| Formula | Space group | Method | Formation energy from the elements [eV atom⁻¹] |
|---|---|---|---|
| Fe6CoPt | #123 | DFT-PBEsol | -0.03 |
| Ga5N4As | #160 | DFT-PBE | -0.32 |
| Zr2WTiSi4 | #6 | SevenNet-0 (machine-learned potential) | -0.70 |
| AgO4I | I-42m | MACE-MPA-0+D3(BJ) (machine-learned potential) | -0.35 |